Simulation summary

Within r²SCAN, Ba2AgAu6Bi (space group C2/m) is found to have a Bader partial charge averaged over Ba sites of 1.42 e, a Bader partial charge averaged over Ag sites of 0.02 e, a Bader partial charge averaged over Au sites of -0.48 e and a Bader partial charge averaged over Bi sites of 0.04 e. silver scandium sulfide (AgScS2) (space group R-3m, rhombohedral) was studied in r2SCAN shifted to the HSE06 gap, where its zero-frequency electronic refractive index equals 2.68, its high-frequency dielectric constant ε_∞ equals 7.17, its index of refraction at 589 nm equals 2.89, its Δn (long-wavelength limit) equals 0.074, its optical birefringence at 589 nm equals 0.119 and its lowest photon energy with direct absorption coefficient α_dir ≥ 1 μm⁻¹ equals 3.00 eV. Within r2SCAN+rVV10, C10H12CdN10O4S2 (space group P2_1/c, monoclinic) is found to have a bulk modulus K of 18 GPa. SrCu3O4 (space group P4/mmm) was studied in r²SCAN, where its logarithmic volume derivative of the magnetic moment equals 0.03 and its bulk modulus under hydrostatic loading equals 71.2 GPa.